Within PBEsol, In2ZnLa3 (No. 123) (remark: without LO-TO splitting) is found to have a highest optical phonon frequency at Γ of 119 cm⁻¹.